First-principles data

compound & space group & theory & formation energy [eV atom⁻¹] \\
\hline
AsRuSb & P2_1/c & GGA-PBEsol & -0.3 \\